DFT results

crystal, system, theory, remark, "energy of adsorption, negative when adsorption is favorable [eV]"
WF6 on the (101) surface of α-cristobalite SiO2 carrying 4.9 Si–CH3 groups per nm², "not dissociated, surface concentration 0.61E14 cm-2", ωB97M-V//r²SCAN+rVV10, "not checked against measurements; at best metastable, as a reacted form is lower in r2SCAN+rVV10", -0.26